crystal; symmetry; system; method; result
CoPdGe2Si2(11-20); R3m; slab thickness = 4.0 Å; r2SCAN+rVV10; N(E) within ~0.2 eV of E_F 0.419 states/eV per atom
blue gold (AuIn2); -; (311)-oriented surface, slab thickness = 9.9 Å; PET-OMat-S (machine-learned potential); specific surface energy 0.62 J/m2
NaBS2; R-3c; -; PBEsol; "calculated widest DOS gap near the Fermi level E_F 2.365 eV; calculated occupied-unoccupied gap 2.365 eV"
Ca3Pd2As4; C2/m; -; r2SCAN; N(E) within ~0.2 eV of E_F 0.318 states/eV per atom